DFT results

At the r2SCAN level, a nickel-for-beryllium substitution (NiBe) in bromellite (BeO) shows a Ni site-projected magnetic moment inside the PAW augmentation sphere, defect charge +1 of 1.96 Bohr magnetons, a Ni site-projected magnetic moment inside the PAW augmentation sphere, defect charge 0 of 1.65 Bohr magnetons and a Ni site-projected magnetic moment inside the PAW augmentation sphere, defect charge -1 of 0.93 Bohr magnetons.